Crystal, Space group, Case, Method, Remark, Theoretical E_g [eV], experiment
MgCdZn2Te4, Amm2, -, GW (G0W0@r²SCAN), -, 2.3, -
SrCaMgAsBi, Cmc21, -, DD-RSH-CAM, -, 1.3, -
KAs4O6Br, P6/mmm, -, DD-RSH-CAM, -, 5.4, -
Li2BeSnS4 (lithium beryllium tin sulfide), I-4, in the unit cell of Li2BeSnSe4, PBEsol+SOC, -, 2.2, -
Al4O4I3Br, Cm, in the unit cell of Sc4O4I3Br, HSE06+D3(BJ), -, 2.8, -
intermetallic TaNi, P4/nmm, -, hybrid DFT (HSE06), -, 0.0, -
Al2In3P3As2, Imm2, (001) plane strained biaxially by -2%, hybrid DFT (HSE06), -, 1.6, -
Ta3Rh, Pm-3n, -, hybrid DFT (HSE06), -, 0.0, "band gap = 0 eV (A15, a metal, no gap)"
Ga3Sb2N, Cmc2_1, -, hybrid DFT (HSE06), -, 0.6, -
Cs2Bi2O5 (cesium bismuth oxide), P1, "uniaxially strained by -2.25% along [100], zero transverse strain", hybrid DFT (HSE06), -, 2.9, -
TiWCrC3 (titanium tungsten chromium carbide), P3m1, -, hybrid DFT (HSE06), -, 0.0, -
GeSi2, I-4m2, uniaxial strain ε = -1.2% along [001], hybrid DFT (HSE06), -, 0.9, -
Al2Ga2N3P, P3m1, -, HISS, -, 0.0, -
Nb2WC2 (niobium tungsten carbide), R3m, -, optB88-vdW, -, 0.0, -
ordered BaS0.75Se0.25, Pm-3m, in the unit cell of Sr4S3Se, hybrid DFT (HSE06), -, 2.6, -
ZrPbTe (zirconium lead telluride), P4/nmm, -, N12-SX, -, 0.0, -
LiAg4Cl5 (lithium silver chloride), I4/m, -, DFT (r2SCAN), -, 1.8, -
MnZnSi (manganese zinc silicide), P4/nmm, -, optB88-vdW, not the ground state, 0.0, -
Cs3AuCl2 (cesium gold chloride), I4/mmm, -, revTPSS, -, 2.9, -
Al2GaP2As, I-4m2, "(001) plane strained biaxially by +4.5%, remaining dimensions unchanged", hybrid DFT (HSE06), -, 2.1, -
In3Ga5Sb8, R3m, -, PBE0-1/3+SOC, -, 0.9, -
CdGa2SnAs4 (cadmium gallium tin arsenide), I-42m, -, r²SCAN0, -, 1.3, -
intermetallic TaAgZn2, P4mm, -, r²SCAN+SOC, -, 0.0, -
PbGeSiN4, Imma, -, vdW-DF-cx, -, 0.2, -